Calculated properties

When neutral interstitial S in Ga2SSe2 in I4_1md (50-atom cell, from the pure elements) is calculated with r2SCAN+rVV10, the energy of formation is 0.23 eV.

We ran LDA on a (11-20) film of KCuCl2 (about 10 Å thick (on the ordered crystal's own axes)) and found that its ionisation energy is 5.58 eV.

When FeCo6P4 in P-6m2 is calculated with HSE06 (remark: not the ground state; doubtful: the cell isn't fully relaxed), the electronic DOS in a window of about ±0.4 eV centered on the Fermi energy is 0.194 states/eV per atom, the degree of spin polarisation around E_F is 19.24 % and the maximum local spin moment is 3.265 μ_B.

When a sheet of ZrPt2S2Se4 in Cm (4 layers) is calculated with sX-LDA, the calculated E_g (direct) is 1.269 eV.

We ran AM05 on a neutral F vacancy (site 2 of 3) in BaSn2F5I in Pmma (36-atom cell, from the pure elements) (remark: doubtful: it includes the strain energy of another functional's geometry) and found that its energy of formation is 5.05 eV.

We ran LDA on the (11-20) surface of Ba-Mg-Au-Al compound Ba2MgAu6Al in R-3m (10.3 Å film) (remark: doubtful: it includes the strain energy of another functional's geometry) and found that its surface energy is 0.91 J m-2.

We ran r2SCAN on the (110) surface of MoFe2Al in Fm-3m (10.2 Å film) (remark: not the ground state; doubtful) and found that its WF is 4.52 eV.

We ran mBEEF on a neutral Sn antisite on the Pb site (site 1 of 2) in lead cadmium tin sulfide (Pb2CdSnS4) in Pmm2 (32-atom cell) and found that its calculated E_LUMO − E_HOMO is 0.000 eV.

When Zr3Ti3GaSb2 in P-62m is calculated with SevenNet-0 (machine-learned potential), the K_0 is 107 GPa.

When a Se-on-Sb substitution (site 1 of 3) in Al8P2As3Sb3 in Cm (1 in 12) is calculated with HSE06, the calculated largest eigenvalue gap in the neighborhood of the Fermi level is 1.487 eV and the calculated E_LUMO − E_HOMO is 0.000 eV.

When the (110) surface of Y-Zr-Zn compound YZrZn2 in Fm-3m (9.6 Å film) is calculated with HSE06, the WF is 3.70 eV.

When zirconium tungsten boride (ZrW6B7) in P-1 (close pair) is calculated with r2SCAN+SOC (remark: doubtful: it includes the strain energy of another functional's geometry), the defect pairing energy (negative when pairing is favourable) is 0.086 eV.

We ran MACE-MPA-0 (machine-learned potential) on CaNbRh2 in P4/mmm and found that its mean atomic volume is 18.6 Å3/atom.

We ran LDA on a Pd-on-Ir substitution in Ir-Cu-Zn compound Ir2CuZn5 in I4/mmm (1 in 8) (remark: doubtful: it includes the strain energy of another functional's geometry) and found that its energy of substitution is -0.53 eV.

When sodium titanium oxide (Na2Ti6O13) in P-1 is calculated with PBEsol (remark: doubtful: it relaxed to a cell whose proportions differ from the given one's by over 8%), the calculated largest eigenvalue gap in the neighborhood of the Fermi level is 3.079 eV and the calculated E_LUMO − E_HOMO is 3.079 eV. Measurements on Na2Ti6O13 (C2/m) find a band gap of 3.5 eV (powder).

We ran LDA on the (110) surface of TiTaNbIr in F-43m (8.9 Å film) (remark: doubtful: it includes the strain energy of another functional's geometry) and found that its surface energy is 2.99 J m-2.

We ran PET-OMAD-S (machine-learned potential) on the (100) surface of yttrium copper silicide (YCu2Si2) in I4/mmm (7.9 Å film) and found that its surface energy is 1.67 J m-2.

When Mo substituting for Ta in TaNb5C3 in R3 (1 in 4) is calculated with r2SCAN, the energy of substitution is 0.88 eV.

We ran r2SCAN on a (111) film of Ti3Te (about 7 Å thick, with Hf for the outermost Ti) and found that its electronic DOS in a window of about ±0.2 eV centered on the Fermi energy is 0.858 states/eV per atom.

We ran optB88-vdW on the (100) surface of Ba-Sr-Ca compound Ba3Sr2Ca in Cmmm (6.6 Å film) and found that its WF is 2.40 eV.

We ran HSE12s on the (110) surface of Pd-Au-Sn compound PdAuSn in I4mm (15.0 Å film) and found that its calculated E_g is 0.00 eV.

We ran rev-vdW-DF2 on a neutral Zr vacancy defect (site 3 of 3) in zirconium tantalum aluminum carbide (Zr3Ta2AlC2) in P3m1 (32-atom cell, from the pure elements) (remark: doubtful: it includes the strain energy of another functional's geometry) and found that its energy of formation is 4.50 eV.

When the Y-Co-Au compound Y8CoAu2 in C2/m is calculated with PBEsol, the formation energy from the elements is -0.36 eV/atom.

When Ga3TeSeS in Cm is calculated with PBEsol+D3(BJ), the m_e* is 0.16 m_e.

We ran LDA on the Ti-In-Ga compound Ti2InGa in P4/mmm (remark: doubtful: it includes the strain energy of another functional's geometry) and found that its formation energy from the elements is -0.39 eV/atom.

We ran PBEsol on Sn substituting for Al (next to 9 Al and 3 Cr) in Cr5Al8 in R3m (1 in 16) and found that its lattice parameter along the a axis is 12.90 Å, its cell length c is 7.741 Å, its average nearest-neighbor distance at the 12-coordinate dopant site is 2.730 Å and its atomic volume change ΔΩ/Ω_0 is 3.259 %.

When the (001) surface of La-Pd-In compound LaPdIn2 in Cmcm (7.5 Å film) is calculated with PBEsol+DMFT, the long-time d-shell moment in the paramagnet (maximum over sites) is 0.018 μ_B, the largest instantaneous d-shell magnetic moment is 0.705 μ_B and the QP mass enhancement is 1.003.

We ran r2SCAN+SOC on a neutral Se vacancy defect (site 1 of 3) in W2NbS3Se3 in P3m1 (36-atom cell, from the pure elements) (remark: doubtful: it includes the strain energy of another functional's geometry) and found that its energy of formation is 1.90 eV.

We ran OFR2 on a neutral Sc antisite on the Ag site (next to 6 Ag and 8 Sc) in Sc-Ag compound Sc2Ag3 in I4/mmm (25-atom cell, Sc-rich) (remark: doubtful: it includes the strain energy of another functional's geometry) and found that its energy of formation is 0.57 eV.

When a vanadium-on-Ti substitution in hafnium titanium boride (HfTi2B4) in Immm (1 in 10) is calculated with HSE06, the energy of substitution is 0.14 eV.

We ran r2SCAN+D3(BJ)-ATM on ZrLaSbO6 in P312 (remark: doubtful) and found that its m_h* (harmonic average over directions) is 2.109 m_e.

When an As-on-S substitution in herzenbergite (SnS) (1 in 16) is calculated with r2SCAN+SOC (remark: doubtful: it includes the strain energy of another functional's geometry), the energy of substitution is 1.67 eV.